With DFT-r2SCAN, we obtain for Pd<sub>5</sub>Ga<sub>3</sub> (Pbam, orthorhombic) (r²SCAN geometry, c < a < b setting) a ballistic conductance per unit area across the (001) plane of 0.468 ×10¹⁵ S/m², a ballistic conductance per unit area across the (100) plane of 0.408 ×10¹⁵ S/m², a ballistic conductance per unit area across the (010) plane of 0.391 ×10¹⁵ S/m², a ballistic conductance per unit area across the (110) plane of 0.398 ×10¹⁵ S/m², a ballistic conductance per unit area across the (101) plane of 0.452 ×10¹⁵ S/m² and a ballistic conductance per unit area across the (011) plane of 0.467 ×10¹⁵ S/m². Calculations on ScNiSn (Pnma, orthorhombic) (relaxed using the r2SCAN functional, b the shortest axis and c the longest) with r2SCAN+SOC yield a ballistic conductance per unit area across the (111) plane of 0.452 ×10¹⁵ S/m². Calculations on Li<sub>4</sub>Sr<sub>3</sub>Sb<sub>4</sub> (Immm, orthorhombic) (relaxed using the r2SCAN functional, a the shortest axis and c the longest) with DFT-r2SCAN (remark: without dispersion, so weakly bound layers or chains may lie too far apart; its Fermi surface is small, so slight doping could change this greatly) yield a ballistic conductance per unit area across the (111) plane of 0.0459 ×10¹⁵ S/m². Calculations on La<sub>3</sub>Pt<sub>4</sub>Zn<sub>4</sub> (Immm, orthorhombic) (relaxed using the r2SCAN functional, a the shortest axis and c the longest) with DFT-HSE06 yield a ballistic conductance per unit area across the (111) plane of 0.468 ×10¹⁵ S/m². Calculations on A15 Nb<sub>3</sub>Te (at the r2SCAN equilibrium geometry) with LAK yield a ballistic conductance per unit area across the (001) plane of 0.594 ×10¹⁵ S/m², a ballistic conductance per unit area across the (110) plane of 0.548 ×10¹⁵ S/m² and a ballistic conductance per unit area across the (111) plane of 0.549 ×10¹⁵ S/m². Calculations on L10 PdZn (P4/mmm, tetragonal) with RPBE (remark: not checked against measurements) yield a ballistic conductance per unit area across the (001) plane of 0.881 ×10¹⁵ S/m², a ballistic conductance per unit area across the (100) plane of 0.600 ×10¹⁵ S/m², a ballistic conductance per unit area across the (110) plane of 0.510 ×10¹⁵ S/m², a ballistic conductance per unit area across the (101) plane of 0.664 ×10¹⁵ S/m², a ballistic conductance per unit area across the (111) plane of 0.630 ×10¹⁵ S/m² and a direction-averaged specific Sharvin conductance of 0.654 ×10¹⁵ S/m². Calculations on La<sub>2</sub>Ir<sub>3</sub>Ge<sub>5</sub> (Ibam, orthorhombic) (r²SCAN geometry, c < a < b setting) with DFT-r2SCAN yield a ballistic conductance per unit area across the (001) plane of 0.236 ×10¹⁵ S/m², a ballistic conductance per unit area across the (100) plane of 0.207 ×10¹⁵ S/m², a ballistic conductance per unit area across the (010) plane of 0.213 ×10¹⁵ S/m², a ballistic conductance per unit area across the (110) plane of 0.223 ×10¹⁵ S/m², a ballistic conductance per unit area across the (101) plane of 0.230 ×10¹⁵ S/m² and a ballistic conductance per unit area across the (011) plane of 0.239 ×10¹⁵ S/m². With DFT-HSE06, we obtain for Ru<sub>2</sub>Si (Pnma, orthorhombic) (relaxed using the r2SCAN functional, b the shortest axis and c the longest) a ballistic conductance per unit area across the (001) plane of 0.522 ×10¹⁵ S/m², a ballistic conductance per unit area across the (100) plane of 0.439 ×10¹⁵ S/m², a ballistic conductance per unit area across the (010) plane of 0.761 ×10¹⁵ S/m², a ballistic conductance per unit area across the (110) plane of 0.652 ×10¹⁵ S/m², a ballistic conductance per unit area across the (101) plane of 0.500 ×10¹⁵ S/m² and a ballistic conductance per unit area across the (011) plane of 0.710 ×10¹⁵ S/m². With r2SCAN+SOC, we obtain for Li2Pt (P6/mmm) (r2SCAN structure) (remark: the lattice has imaginary phonons at 295 K in one or more functionals) a ballistic conductance per unit area across the (0001) plane of 0.861 ×10¹⁵ S/m², a ballistic conductance per unit area across the (10-10) plane of 0.289 ×10¹⁵ S/m², a ballistic conductance per unit area across the (11-20) plane of 0.282 ×10¹⁵ S/m² and a ballistic conductance per unit area across the (10-11) plane of 0.713 ×10¹⁵ S/m². Calculations on TaRuSi (Ima2) (r2SCAN structure, axes c < a < b) with DFT-r2SCAN yield a ballistic conductance per unit area across the (001) plane of 0.168 ×10¹⁵ S/m², a ballistic conductance per unit area across the (100) plane of 0.452 ×10¹⁵ S/m², a ballistic conductance per unit area across the (010) plane of 0.188 ×10¹⁵ S/m², a ballistic conductance per unit area across the (110) plane of 0.397 ×10¹⁵ S/m², a ballistic conductance per unit area across the (101) plane of 0.327 ×10¹⁵ S/m² and a ballistic conductance per unit area across the (011) plane of 0.182 ×10¹⁵ S/m². With DFT-r2SCAN, we obtain for PtTe2 (P-3m1) (r2SCAN structure) (remark: without dispersion, so weakly bound layers or chains may lie too far apart) a ballistic conductance per unit area across the (0001) plane of 0.331 ×10¹⁵ S/m², a ballistic conductance per unit area across the (10-10) plane of 0.306 ×10¹⁵ S/m², a ballistic conductance per unit area across the (11-20) plane of 0.310 ×10¹⁵ S/m² and a ballistic conductance per unit area across the (10-11) plane of 0.311 ×10¹⁵ S/m². Calculations on ZrTiAs (I4/mmm, tetragonal) (at the r2SCAN equilibrium geometry) with DFT-PBEsol yield a ballistic conductance per unit area across the (001) plane of 0.196 ×10¹⁵ S/m², a ballistic conductance per unit area across the (100) plane of 0.545 ×10¹⁵ S/m², a ballistic conductance per unit area across the (110) plane of 0.487 ×10¹⁵ S/m², a ballistic conductance per unit area across the (101) plane of 0.532 ×10¹⁵ S/m² and a ballistic conductance per unit area across the (111) plane of 0.482 ×10¹⁵ S/m². Calculations on NaZn<sub>4</sub>Sb<sub>3</sub> (P6<sub>3</sub>/mmc, hexagonal) (at the r2SCAN equilibrium geometry) with DFT-PBEsol (remark: its Fermi surface is small, so slight doping could change this greatly; it has a gap, or nearly one, in some functional, so may be no metal) yield a ballistic conductance per unit area across the (0001) plane of 0.00967 ×10¹⁵ S/m², a ballistic conductance per unit area across the (10-10) plane of 0.0328 ×10¹⁵ S/m², a ballistic conductance per unit area across the (11-20) plane of 0.0331 ×10¹⁵ S/m² and a ballistic conductance per unit area across the (10-11) plane of 0.0324 ×10¹⁵ S/m². Calculations on yttrium hexaboride (Pm-3m, cubic) (at the r2SCAN equilibrium geometry) with DFT-PBEsol yield a ballistic conductance per unit area across the (001) plane of 0.506 ×10¹⁵ S/m², a ballistic conductance per unit area across the (110) plane of 0.466 ×10¹⁵ S/m² and a ballistic conductance per unit area across the (111) plane of 0.475 ×10¹⁵ S/m². With r2SCAN+SOC, we obtain for HfOsSi (P-62m) (remark: not checked against measurements; the lattice has imaginary phonons at 295 K in one or more functionals) a ballistic conductance per unit area across the (0001) plane of 0.817 ×10¹⁵ S/m², a ballistic conductance per unit area across the (10-10) plane of 0.248 ×10¹⁵ S/m², a ballistic conductance per unit area across the (11-20) plane of 0.246 ×10¹⁵ S/m², a ballistic conductance per unit area across the (10-11) plane of 0.712 ×10¹⁵ S/m² and a direction-averaged specific Sharvin conductance of 0.504 ×10¹⁵ S/m². With r2SCAN+SOC, we obtain for Rh3Tl2S2 (R-3m) (r2SCAN structure) a ballistic conductance per unit area across the (0001) plane of 0.401 ×10¹⁵ S/m², a ballistic conductance per unit area across the (10-10) plane of 0.372 ×10¹⁵ S/m², a ballistic conductance per unit area across the (11-20) plane of 0.369 ×10¹⁵ S/m² and a ballistic conductance per unit area across the (10-11) plane of 0.385 ×10¹⁵ S/m². With DFT-PBEsol, we obtain for B2 MgAu (Pm-3m) (r2SCAN structure) a ballistic conductance per unit area across the (001) plane of 0.824 ×10¹⁵ S/m², a ballistic conductance per unit area across the (110) plane of 0.854 ×10¹⁵ S/m² and a ballistic conductance per unit area across the (111) plane of 0.899 ×10¹⁵ S/m². Calculations on platinum(II,IV) oxide (Pm-3n, cubic) (at the r2SCAN equilibrium geometry) with DFT-PBEsol yield a ballistic conductance per unit area across the (001) plane of 0.400 ×10¹⁵ S/m², a ballistic conductance per unit area across the (110) plane of 0.444 ×10¹⁵ S/m² and a ballistic conductance per unit area across the (111) plane of 0.477 ×10¹⁵ S/m². With r2SCAN+SOC, we obtain for CaPd<sub>5</sub> (P6/mmm, hexagonal) (remark: not checked against measurements) a ballistic conductance per unit area across the (0001) plane of 0.887 ×10¹⁵ S/m², a ballistic conductance per unit area across the (10-10) plane of 0.604 ×10¹⁵ S/m², a ballistic conductance per unit area across the (11-20) plane of 0.617 ×10¹⁵ S/m², a ballistic conductance per unit area across the (10-11) plane of 0.847 ×10¹⁵ S/m² and a direction-averaged specific Sharvin conductance of 0.764 ×10¹⁵ S/m². Calculations on LaNi<sub>2</sub>AsN (Cmcm, orthorhombic) (r2SCAN-optimized geometry with lattice parameters a < c < b) with LAK yield a ballistic conductance per unit area across the (111) plane of 0.542 ×10¹⁵ S/m². Calculations on fluorite-type purple plague with DFT-r2SCAN (remark: not checked against measurements) yield a ballistic conductance per unit area across the (001) plane of 0.734 ×10¹⁵ S/m², a ballistic conductance per unit area across the (110) plane of 0.715 ×10¹⁵ S/m², a ballistic conductance per unit area across the (111) plane of 0.757 ×10¹⁵ S/m² and a direction-averaged specific Sharvin conductance of 0.737 ×10¹⁵ S/m². With DFT-r2SCAN, we obtain for half-Heusler MgAuSn (F-43m, cubic) (remark: not checked against measurements) a ballistic conductance per unit area across the (001) plane of 0.624 ×10¹⁵ S/m², a ballistic conductance per unit area across the (110) plane of 0.613 ×10¹⁵ S/m², a ballistic conductance per unit area across the (111) plane of 0.636 ×10¹⁵ S/m² and a direction-averaged specific Sharvin conductance of 0.625 ×10¹⁵ S/m². With DFT-PBEsol, we obtain for Mg<sub>3</sub>Pt<sub>2</sub>Al (Fd-3m, cubic) (at the r2SCAN equilibrium geometry) a ballistic conductance per unit area across the (001) plane of 0.403 ×10¹⁵ S/m², a ballistic conductance per unit area across the (110) plane of 0.420 ×10¹⁵ S/m² and a ballistic conductance per unit area across the (111) plane of 0.407 ×10¹⁵ S/m². Calculations on LuRu (Pm-3m, cubic) with TASK (remark: not checked against measurements) yield a ballistic conductance per unit area across the (001) plane of 0.972 ×10¹⁵ S/m², a ballistic conductance per unit area across the (110) plane of 1.09 ×10¹⁵ S/m², a ballistic conductance per unit area across the (111) plane of 1.12 ×10¹⁵ S/m² and a direction-averaged specific Sharvin conductance of 1.07 ×10¹⁵ S/m².